## hexagonal wurtzite Al0.67Sc0.33N(0001) slab between the Ta-terminated (111) surfaces of two TaN electrodes shorted together, 8 cation planes thick, ordered alloy with zigzag chains of the rarer cation, rock-salt TaN strained to fit the film, abrupt single-domain model, polarized from bottom to top, with one N vacancy in the outermost layer at the top interface, one per 55 Å², neutral cell, planes counted from the interface that the polarization points away from
r2SCAN+rVV10 results
remark: not checked against measurements; the electrode is strained by up to 5.4%; an electrode reconstructed
Bader charge averaged over the cations in cation plane 7: 2.09 e
Bader charge averaged over the cations in cation plane 8: 1.49 e

## short-circuited metal-insulator-metal stack (metal: Pt(111), insulator: wurtzite AlN(0001)), 8 cation planes thick, fcc Pt strained to fit the film, abrupt single-domain model, with 1/3 N removed and 1/3 O added for each outermost cation at its top interface, polarized away from the top interface, planes counted from the interface that the polarization points away from
r2SCAN+rVV10 results
remark: not checked against measurements; an electrode reconstructed
Bader charge averaged over the cations in cation plane 7: 2.40 e
Bader charge averaged over the cations in cation plane 8: 2.35 e

## short-circuited MIM structure (insulator: wurtzite AlN(0001), electrodes: NiAl(110)), 8 cation planes thick, CsCl-type NiAl strained to fit the film, abrupt single-domain model, polarized from bottom to top, with one N moved from the film's outermost layer into the electrode at the top interface, one per 42 Å², neutral cell, planes counted from the interface that the polarization points away from
r2SCAN+rVV10 results
remark: not checked against measurements; the electrode is strained by up to 6.0%
Bader charge averaged over the cations in cation plane 7: 2.28 e
Bader charge averaged over the cations in cation plane 8: 2.08 e